Formula & Symmetry & Method & net magnetization [μB per atom] \\
\hline
ScSeI & Pmmn & r2SCAN+rVV10 & 0.00 \\